Calculated properties

ScAl3O6 (R3) was studied in MACE-MPA-0 (machine-learned potential), where its lowest q = 0 optical phonon frequency ν_opt (minus sign if imaginary) equals 157.1 cm⁻¹.
Ca3FeN3 (P63/m) ((0001)-plane biaxial strain: +0.5%) was studied in PBEsol, where its a-axis lattice constant equals 7.142 Å, its c lattice constant equals 4.920 Å, its density ρ equals 3.333 g/cc, its average nearest-neighbor distance equals 2.049 Å, its min. Ca–1NN distance equals 2.450 Å and its distance from calcium to the furthest atom in its first coordination sphere equals 2.602 Å.